Simulation summary

Task: estimate the r²SCAN+rVV10 result for Ruddlesden-Popper Sr3Ti2O7 ((001) film clamped to the lattice of SrMoO3, space group Fmm2) (remark: not checked against measurements; functionals give different space groups).
Answer: strain energy referenced to the fully relaxed, stress-free cell 92.1 meV per formula unit, average in-plane normal stress (positive in tension) 4.7 GPa and biaxial misfit strain (+ tensile, − compressive) 1.81 %

Q: What does GGA-PBEsol give for perovskite-phase LaScO3 (pseudomorphic (001) layer, equibiaxial strain -2%, crystal symmetry P21/m) (remark: not checked against measurements)?
A: The strain energy referenced to the fully relaxed, stress-free cell is 47.5 meV per formula unit and the average in-plane normal stress (positive in tension) is -6.1 GPa.

Task: estimate the GGA-PBEsol result for Ruddlesden-Popper-type Sr5Ti4O13 ((001) film at +2% biaxial strain, space group Cmc21) (remark: not checked against measurements).
Answer: strain energy referenced to the fully relaxed, stress-free cell 143.0 meV per formula unit and average in-plane normal stress (positive in tension) 3.9 GPa

Q: What does LDA give for perovskite-phase BaSnO3 (pseudomorphic (111) layer, equibiaxial strain 0%, crystal symmetry R-3c) (remark: not checked against measurements; its symmetry isn't settled)?
A: The strain energy referenced to the fully relaxed, stress-free cell is 0.0 meV per formula unit and the average in-plane normal stress (positive in tension) is -0.1 GPa.

Task: estimate the GGA-PBEsol result for rutile-type TiO2 with 2 substitutional Al on the Ti sublattice and 1 vacancy on the O sublattice per 8-formula-unit cell (most stable candidate in the search, -1% biaxially strained (100) layer with P1 symmetry) (remark: not checked against measurements).
Answer: strain energy referenced to the fully relaxed, stress-free cell 5.4 meV per formula unit and average in-plane normal stress (positive in tension) -2.8 GPa

Q: What does LDA give for Zr-substituted perovskite SrTiO3 (1 Zr on Ti sites per 4 formula units) (pseudomorphic (001) layer, equibiaxial strain +1%, crystal symmetry P1) (remark: not checked against measurements; for one orientation of the dopants)?
A: The strain energy referenced to the fully relaxed, stress-free cell is 20.0 meV per formula unit and the average in-plane normal stress (positive in tension) is 3.2 GPa.

Q: What does r²SCAN+rVV10 give for TiO2 (rutile) ((001) thin film, in-plane strain 50% of that for lattice matching to MoO2, film space group I-4) (remark: not checked against measurements)?
A: The strain energy referenced to the fully relaxed, stress-free cell is 52.6 meV per formula unit, the average in-plane normal stress (positive in tension) is 8.3 GPa and the biaxial misfit strain (+ tensile, − compressive) is 2.88 %.

Q: What does LDA give for Be-doped rock-salt MgO (1 Be replacing Mg in 16 formula units) (-2% biaxially strained (001) film, Cm structure) (remark: not checked against measurements)?
A: The strain energy referenced to the fully relaxed, stress-free cell is 15.7 meV per formula unit and the average in-plane normal stress (positive in tension) is -7.4 GPa.

Q: What does GGA-PBEsol give for anatase-structured TiO2 (pseudomorphic (101) layer, equibiaxial strain +2%, crystal symmetry C2/m) (remark: not checked against measurements)?
A: The strain energy referenced to the fully relaxed, stress-free cell is 23.1 meV per formula unit and the average in-plane normal stress (positive in tension) is 5.3 GPa.

Q: What does GGA-PBEsol give for perovskite-phase SrZrO3 (pseudomorphic (001) layer, equibiaxial strain -1%, crystal symmetry P21/m) (remark: not checked against measurements)?
A: The strain energy referenced to the fully relaxed, stress-free cell is 12.3 meV per formula unit and the average in-plane normal stress (positive in tension) is -3.0 GPa.

Task: estimate the GGA-PBEsol result for anatase TiO2 ((001) film clamped to the lattice of SrVO3, space group I41/amd) (remark: not checked against measurements).
Answer: strain energy referenced to the fully relaxed, stress-free cell 7.0 meV per formula unit, average in-plane normal stress (positive in tension) 3.1 GPa and biaxial misfit strain (+ tensile, − compressive) 1.08 %

Q: What does GGA-PBEsol give for rutile TiO2 with 2 Al for Ti and 1 O vacancy in 16 formula units (lowest arrangement found, (110) film clamped to the lattice of SnO2, space group P1) (remark: not checked against measurements; the rutile cell can't hold a distortion that may lower it; for one orientation of the dopants)?
A: The strain energy referenced to the fully relaxed, stress-free cell is 305.5 meV per formula unit, the average in-plane normal stress (positive in tension) is 14.6 GPa, the in-plane strain imposed via the basal lattice parameter (positive = tensile) is 4.13 % and the in-plane strain ε_∥ applied via c (> 0 for tension) is 9.50 %.